First-principles data

Calculations on the gas-phase dissociative electron attachment e⁻ + B(allyl)Me2 → BMe2 + allyl⁻ with ωB97M-V//ωB97X-D3(BJ) (remark: not checked against measurements) yield a thermochemical threshold energy at 0 K of 3.30 eV. With HSE06 on r2SCAN geometries, we obtain for a Zn atom (bonded to 4 O; 1.90 Å from the defect) at an O vacancy holding one H (charge -1; as H on metal; the missing O was bonded to 1 In, 1 Ga and 2 Zn; nearest metals Zn at 1.9 Å, Ga at 1.9 Å, In at 2.2 Å, Zn at 2.3 Å and Zn at 3.4 Å) in non-crystalline In–Ga–Zn oxide with [In]:[Ga]:[Zn] = 5:1:6 (remark: such values missed their lab check; a learned potential made the glass; it may ionize in a larger cell; metals trap two of the electrons, and in HSE06 such forms are almost never as stable as charge +1; the sign means little, as η is near 1) a quadrupole coupling C_Q of ⁶⁷Zn of 35.7 MHz. With r2SCAN+rVV10, we obtain for wurtzite Al$_{0.75}$Sc$_{0.25}$N with titanium substituted on 12.5% of cation sites and a compensating cation-vacancy concentration of 4.17% of cation sites (zero stress, one Al$_{28}$Sc$_{12}$Ti$_6$N$_{48}$ special quasirandom structure (SQS)) a mean Born effective charge of N (perpendicular to c) of -2.81 e and a mean Born effective charge of N (along c) of -3.06 e. Calculations on the reaction La-O + HF → La-F + H-O of one molecule with one La-O bond in La$_2$O$_3$ glass (lowest identified by screening such bonds) with PBE0-D3(BJ) on r2SCAN+rVV10 geometries (remark: the same calculation in r2SCAN+rVV10 missed its lab check on reaction energies; a learned potential made the glass; the search is unsure in glasses with a metal; the attacked bond doesn't fully break) yield a reaction energy (from the free gas and the empty glass, negative if favourable) of -3.13 eV. With HSE06 hybrid DFT, we obtain for a tungsten dopant on a hafnium site in monoclinic HfZrO$_4$ in No. 7 (N↑ − N↓ equivalent to 1 μB at q = -5 and 0 μB at q = -6) (remark: one charge is never the lowest (negative U); the same atoms are lower as another defect; an unsure charge correction; the host itself traps this carrier about as well) a transition level above valence band (-5/-6) of 5.46 eV and a transition level below conduction band (-5/-6) of 0.16 eV. Calculations on a tellurium dopant on an oxygen site in monoclinic HfO$_2$ in No. 14 (O site, CN = 3 (Hf), d$_{avg}$ = 2.08 Å, M = 0 μB (q = +2), 1 μB (q = +1)) with DD-r2SCAN (remark: it has rearranged away from the named sites; a lower electronic state was found; one charge is never the lowest (negative U); such values missed their lab check) yield an emission width at 0 K (electron capture at charge +2) of 0.53 eV. With HSE06 on r2SCAN geometries, we obtain for a Zn atom (bonded to 4 O; 3.50 Å from the defect) (the higher in coupling of 2 such) at an O vacancy holding one H (charge -1; as H on metal; the missing O was bonded to 3 Ga; nearest metals Ga at 1.4 Å, In at 2.1 Å, Zn at 2.4 Å, Ga at 3.3 Å and Ga at 3.4 Å) in amorphous In-Ga-Zn oxide (In:Ga:Zn = 1:3:2) (remark: such values missed their lab check; a learned potential made the glass; metals trap two of the electrons, and in HSE06 such forms are almost never as stable as charge +1; the sign means little, as η is near 1) a quadrupole coupling C_Q of ⁶⁷Zn of 30.2 MHz. With r2SCAN+rVV10//rev-vdW-DF2, we obtain for CoH(PF$_3$)* dissociation to CoH* + PF$_3$* on CoSi$_2$(111)-Si (remark: the same calculation in rev-vdW-DF2 missed its lab check; the barrier may be too low, as DFT didn't follow the whole path) an activation barrier from the adsorbed reactant of 1.79 eV. With r2SCAN on HSE06 geometries, we obtain for a single vacancy adjacent to oxygen at an interstitial site in Si (charge +1, spin 1/2, about C2v symmetry, nucleus: Si with 4 Si at 2.35 to 2.37 Å, 3.63 Å from the atom with the most spin, mean of 4 alike) a net spin on the atom (in its Voronoi cell) of 0.017 electrons. Calculations on an O atom (neighbours Zn at 1.97 Å (which has 4 O), Zn at 1.98 Å (5 O), Zn at 1.98 Å (4 O), Zn at 2.02 Å (4 O); 3.22 Å from the defect) at an O vacancy holding one H (charge 0; as H on metal; the missing O was bonded to 2 Ga and 1 Zn; nearest metals Ga at 1.9 Å, Zn at 2.5 Å, Ga at 2.9 Å, Ga at 3.0 Å and In at 3.6 Å) in amorphous InGaZnO4 with LAK on r2SCAN geometries (remark: not checked against measurements; a learned potential made the glass; this form is never the stable one in HSE06) yield an isotropic ¹⁷O hyperfine coupling of -56.6 MHz, a principal ¹⁷O hyperfine value (smallest in size) of -46.2 MHz, a principal ¹⁷O hyperfine value (middle in size) of -46.9 MHz and a principal ¹⁷O hyperfine value (largest in size) of -76.8 MHz. Calculations on an ordered monolayer of the carboxylic acid C12H24O2 (R-COOH → RCOO* + ½ H2, R = undecyl) on bare Ru(0001) with optB88-vdW on rev-vdW-DF2 geometries (remark: not checked against measurements; a small difference, which magnifies errors) yield a reaction energy per added molecule (on going from 3.97 to 4.54 per nm², negative if favourable) of -3.6 eV and a reaction energy per added molecule (on going from 4.54 to 5.29 per nm², negative if favourable) of -1.8 eV. Calculations on the reaction CH3NH* → CH2NH* + H* on Si-terminated hexagonal MoSi2(10-11) with optB88-vdW//rev-vdW-DF2 (remark: not checked against measurements) yield a reaction energy (each species adsorbed separately) of 0.20 eV. Calculations on an intact Si–O bond close to the interface between amorphous SiO$_2$ and the amorphous InGaZnO$_4$ beneath it (model 2) (2.1 Å into the amorphous SiO2 from interface 1, total charge 0, reaction: Si-O + a free H atom → Si• + H-O) with r2SCAN + transition-state theory with a kT/h prefactor (remark: one path at one site in one model; an end point may not be fully relaxed; a higher saddle may be missing; more than one step, with one saddle converged; not checked against measurements) yield a log10 of the zero-point-corrected forward rate per second (at 125 °C) of 1.9 and a log10 of the zero-point-corrected forward rate per second (at 400 °C) of 6.6. With PBEsol on r2SCAN geometries, we obtain for a Ti vacancy at the (110) unstable stacking fault along the 1/2[1-10] slip path in cubic TiN in No. 225 (remark: not checked against measurements) a segregation energy (on the site nearest the fault plane, negative if bound) of -0.095 eV. With r2SCAN-D4/SMD//B3LYP-D4, we obtain for the aqueous cleavage of the In-O bond of In(OH)2(H2O)-OZn(OH)(H2O)2 (a cluster model of an oxide of In, Ga, Zn or Sn, such as IGZO or ITO) by H2O2 (keeping its O-O bond) (3 further explicit waters, etchant at 1 mol/L, a path on which the metal first binds the new group) (remark: this method missed its lab check; includes the metal's uptake of water; the metal may hold too few waters; forms with a further bridge, which can be much lower, were left out) a Gibbs energy of the third intermediate relative to the separated reactants (with the bond whole and a new group other than water on the metal, 25 °C) of 2.7 kJ/mol, a Gibbs energy of the fourth transition state relative to the separated reactants (In-O breaks, 25 °C) of 22.9 kJ/mol and a Gibbs energy of the product complex relative to the separated reactants (25 °C) of 3.7 kJ/mol. Calculations on layered hexagonal (held flat) AlN with B on 25% of the cation sites (stress-free, one quasi-random Al36B12N48 cell) with HSE06 on r2SCAN+rVV10 geometries (remark: not checked against measurements) yield a highest filled level relative to the wurtzite phase's (aligned at the anions) of 0.50 eV and a lowest empty level relative to the wurtzite phase's (aligned at the anions) of -0.26 eV. Calculations on the reaction CH3* → CH2* + H* (decomposition of an adsorbed fragment; the group's H moves to a surface Si atom that is two bonds from its site) at two neighbouring top atoms (Si-CH3 and bare Si) on otherwise H-covered 4H-SiC(0001) (0.98 nm² cell) with transition-state theory on ωB97M-V//r2SCAN+rVV10 with a CCSD(T) cluster correction (remark: r2SCAN+rVV10 missed its lab check on barriers) yield a log10 of the rate constant of crossing the barrier in s⁻¹ (1100 °C) of 7.8, a log10 of the rate constant of crossing the barrier in s⁻¹ (1350 °C) of 8.6 and a log10 of the rate constant of crossing the barrier in s⁻¹ (1600 °C) of 9.2. Calculations on an O atom (bonded to 2 In and 1 Ga; 3.84 Å from the defect) at interstitial H (charge -1; as H on metal; nearest metals Zn at 1.6 Å, In at 1.8 Å, In at 3.0 Å, Ga at 3.2 Å and In at 3.2 Å) in non-crystalline In–Ga–Zn oxide with [In]:[Ga]:[Zn] = 4:1:1 with LAK on r2SCAN geometries (remark: such values missed their lab check; a learned potential made the glass; usually not the lowest form at this charge) yield a quadrupole coupling C_Q of ¹⁷O of 3.23 MHz. Calculations on the conversion of CH$_3$C(O)OOH and Si(SiH$_3$)(OSiH$_3$)$_3$ to CH$_3$COOH and Si(OSiH$_3$)$_4$ in an aqueous medium (1 M undissociated species in pure water, implicit solvent only) with ωB97M-V/SMD//B3LYP-D4 (remark: checked against only a few measurements) yield a Gibbs energy of reaction at 25 °C of -548.8 kJ/mol and an electronic energy of reaction of -555.7 kJ/mol. Calculations on a silicon dopant on an aluminum site adjacent to an aluminum vacancy in α-Al$_2$O$_3$ in No. 167 (charge 0, spin 1, about C1 symmetry, nucleus: Al with 6 O at 1.84 to 1.99 Å, 1.87 Å from the atom with the most spin, mean of 2 alike) with r2SCAN on HSE06 geometries (remark: the isotropic part lacks core polarization) yield an isotropic ²⁷Al hyperfine coupling a of -9.42 MHz and an axial ²⁷Al hyperfine coupling b (A∥ = a + 2b) of 0.52 MHz. With RPBE//rev-vdW-DF2, we obtain for breakdown of CH$_2$C already adsorbed on Hf/N-terminated HfN(100) into CH$_2$* and adsorbed C (remark: not checked against measurements; the program warned about an electronic state) a reaction energy (each species adsorbed separately) of 0.71 eV. With LAK with a full core hole on r2SCAN geometries, we obtain for an O atom (neighbours Ga at 1.87 Å (which has 4 O), Ga at 1.89 Å (4 O), Ga at 1.90 Å (5 O); 2.65 Å from the defect) at an O vacancy (charge 0; the missing O was bonded to 3 Ga; nearest metals Ga at 1.5 Å, Ga at 1.6 Å, Ga at 2.5 Å, Ga at 3.3 Å and Ga at 3.3 Å) in amorphous Ga2O3 (remark: such values missed their lab check; a learned potential made the glass) a shift of the onset of the O K-edge absorption (relative to the same atom without the defect) of 0.11 eV and a shift of the centroid of the O K-edge absorption (relative to the same atom without the defect) of -0.10 eV. Calculations on the reaction Rh(cyclo[CCH2CH2CHCHCH2CH2CH])(EtCp)* → Rh(EtCp)* + cyclo[CCH2CH2CHCHCH2CH2CH]* on Rh(211) with rev-vdW-DF2 (remark: the saddle is mainly another motion than the bond's breaking) yield a Rh-C distance in the transition state (breaking bond) of 3.40 Å, a magnitude of the transition state's imaginary frequency (rigid slab) of 150 cm-1, a net Bader charge on the adsorbate in the transition state of -0.32 e and a zero-point correction to the forward barrier of -0.14 eV. With PBEsol on r2SCAN geometries, we obtain for the mean line of the regular O atoms 3 to 5.5 Å from the metal in the amorphous HfO2 in a stack of amorphous HfO$_2$ layer contacted on both sides by Ru(0001) (remark: one small model of the interface; the stack has a lower, rebuilt form) a standard deviation over atoms of the initial-state O 1s shift of 0.26 eV. Calculations on an iridium dopant on a tin site in rutile SnO$_2$ with r2SCAN with HSE06 band edges yield a zero phonon line (hole capture at charge 0) of 1.99 eV, a relaxation energy (hole capture at charge 0) of 0.58 eV, a mean phonon energy (hole capture at charge 0) of 79 meV, a lower bound on the Huang Rhys factor (hole capture at charge 0) of 7.4, a classical barrier to nonradiative capture (hole capture at charge 0) of 0.85 eV and an emission width at 300 K (hole capture at charge 0) of 0.53 eV. Calculations on SiH2Cl2 + (CH3)2NNH2 → SiH2ClNHN(CH3)2 + HCl (gas-phase protonolysis) with transition-state theory with Eckart tunneling on PW6B95-D3(BJ)//ωB97X-D3(BJ) (remark: the same calculation in ωB97M-V missed its lab check on rates) yield a log10 of the rate constant in cm³ molecule⁻¹ s⁻¹ (100 °C, high-pressure limit) of -20.5, a log10 of the rate constant in cm³ molecule⁻¹ s⁻¹ (200 °C, high-pressure limit) of -19.4, a log10 of the rate constant in cm³ molecule⁻¹ s⁻¹ (300 °C, high-pressure limit) of -18.6 and a log10 of the rate constant in cm³ molecule⁻¹ s⁻¹ (400 °C, high-pressure limit) of -18.0. With one-shot HSE06 on r2SCAN+rVV10 orbitals and geometries, we obtain for the 8-cation-layer unsupported (100) slab of anatase TiO$_2$ (space group I41/amd) (2×1 surface unit cell, area 72 Å², H$_2$O adsorbed on both sides, 10 on each) (remark: not checked against measurements; some molecules are loosely bound and turn easily; sensitive to the arrangement of H) a change in ionisation energy from the bare film (from the bulk band edge, mean of both faces) of -1.02 eV. With GGA-PBEsol, we obtain for ZnO (wurtzite), Be content 4.17% of cation sites (zero stress, one Zn$_{46}$Be$_2$O$_{48}$ special quasirandom structure (SQS)) (remark: not checked against measurements) an electromechanical coupling kt² of 6.6 %. With r2SCAN+rVV10 on rescaled PBEsol geometries, we obtain for an atomic H adsorbate on the (111)-oriented surface of cubic Pt in No. 225 ((557) vicinal, no reconstruction, ⟨110⟩/{100} steps, terrace width 13.6 Å, H at step sites 8.3 Å apart along the edge, coordination: 2 Pt_edge) (remark: not checked against measurements; a single point with large forces left, so relaxing it would change the energy) an energy relative to its best terrace site of -0.16 eV. With DD-r2SCAN, we obtain for C on N's site next to P on Si's site in beta-Si3N4 in P63/m (in its lowest form at each charge) (remark: the supercell may bias an open shell's anisotropy; not checked against measurements) a lowest principal value of the elastic dipole (positive if it expands the crystal) (charge +1, Fermi level at the valence band top) of -6.1 eV, a middle principal value of the elastic dipole (positive if it expands the crystal) (charge +1, Fermi level at the valence band top) of 3.8 eV and a highest principal value of the elastic dipole (positive if it expands the crystal) (charge +1, Fermi level at the valence band top) of 6.1 eV. Calculations on a carbon dopant on an antimony site in AlSb (q = -1, no scattering by free electrons or holes) with r2SCAN + T-matrix and Boltzmann transport (remark: this method missed its lab check on dopants that give free carriers; the defect's scattering is probably a little low) yield a threshold defect concentration (lowering the lattice thermal conductivity at 300 K by 10%) of 2.7e+18 cm⁻³ and a threshold defect concentration (lowering the lattice thermal conductivity at 300 K by 50%) of 4.9e+19 cm⁻³. With rev-vdW-DF2//r2SCAN+rVV10, we obtain for the reaction iPrOH → OiPr* + H* (by O-H scission, opening one of the surface's Si-O bonds; iPrOH = isopropanol) on amorphous SiO2 with 4.1 OH per nm² (1.45 nm² cell) (remark: not checked against measurements; one patch of a glass that a learned potential made; the slab has a lower form) a reaction energy (from the separated reactants to the adsorbed products) of -0.75 eV.